{"formula": "O at an interstitial site in amorphous In-Ga oxide (In:Ga = 2:1 at. ratio)", "case": "mean over 8 sites with 3 In + 1 Ga around the defect's anion, Fermi level at the conduction band minimum, against ½O2", "xc": "HSE", "remark": "a learned potential made the glass; not checked against measurements, and a related check on crystals missed", "energy of formation for charge state -2 [eV]": -0.55}
{"formula": "alpha-alumina", "sg": "R-3c", "case": "Al-site Ge, charge state +1, free-carrier scattering neglected, defect concentration 1 × 10²⁰ cm⁻³", "xc": "r2SCAN + T-matrix and Boltzmann transport", "remark": "this method missed its lab check on dopants that give free carriers; the defect's scattering is probably a little low", "average phonon-defect scattering rate at 2 THz [ns⁻¹]": 0.23, "average phonon-defect scattering rate at 3 THz [ns⁻¹]": 1.5, "average phonon-defect scattering rate at 4 THz [ns⁻¹]": 6.8, "average phonon-defect scattering rate at 6 THz [ns⁻¹]": 110, "average phonon-defect scattering rate at 8 THz [ns⁻¹]": 91, "average phonon-defect scattering rate at 12 THz [ns⁻¹]": 68}